Calculated properties

cubic TiSiO4 (F-43m, No. 216) by LDA → theoretical bandgap energy 4.20 eV